First-principles data

(100)-oriented intermetallic Ba4CaMg surface [P4/mmm, no. 123], Ba2Ca termination above Ba2Mg and, on the other side, Ba2Mg termination above Ba2Ca by r²SCAN → mean surface energy 0.43 J/m², mean tensile surface stress averaged over directions 0.3 N/m
scandium tungsten oxide (Sc2WO6) [P42/mnm, no. 136] by r²SCAN → formation energy -3.20 eV per atom
S2 Se2 Sn1 Zr1 [Pmn21, no. 31] by r²SCAN+rVV10 → layer electron affinity 6.21 eV, layer thickness between outermost nuclei 3.20 Å, layer spacing in the crystal 6.10 Å, shortest contact between layers 3.65 Å
(011)-oriented O6 Se2 Zr1 surface [P21/c, no. 14], O termination above Se and O, from the bulk band edges by HSE → ionization potential 8.83 eV
GaGeAsS [P3m1], (0001) surface, ending in As over Ge, from the bulk band edges by r²SCAN+rVV10 → electron affinity 4.16 eV
gallium aluminum nitride (GaAl3N4) [Pmn21, no. 31], neutral Ga vacancy, Ga-rich by r²SCAN → unrelaxed formation energy 8.10 eV, change of net moment 3 μB
nickel gold silicide (Ni4Au2Si7) [C2/m, no. 12], (010) surface, Ni4Au2Si7 termination above Ni4Au2Si7 by r²SCAN → outer atoms move out from slab middle (Si) 0.02 Å, outer atoms move out from slab middle (Ni) -0.01 Å, outer atoms move out from slab middle (Au) -0.29 Å
cobalt indium nitride (Co3InN) [Pm-3m, no. 221], (100) surface, CoIn termination above Co2N and, on the other side, Co2N termination above CoIn by r²SCAN → mean surface energy 1.35 J/m², mean tensile surface stress averaged over directions 3.8 N/m
indium gallium zinc oxide (InGaZnO4) [P2/m, no. 10], N-Ga pair (N_{O}–Ga_{Zn}), an ordered alloy by PBE0 → transition level above valence band (+1/0) 1.77 eV
InVTe2O8 [P21/c] by r²SCAN+rVV10 → layer electron affinity 3.94 eV, layer thickness between outermost nuclei 6.36 Å, layer spacing in the crystal 7.26 Å, shortest contact between layers 2.67 Å
Fe1 P4 Si4 [P1, no. 1], Fe vacancy, in the growth that favours it most by r²SCAN with HSE06 band edges → formation energy with Fermi level in mid gap 2.85 eV
holmium molybdenum boride (HoMoB4) [Pbam, no. 55], Al incorporated on the B sublattice, site 4h at 0.21 0.81 0.5, in the growth that favours it most by r²SCAN with HSE06 band edges → formation energy with Fermi level in mid gap 2.35 eV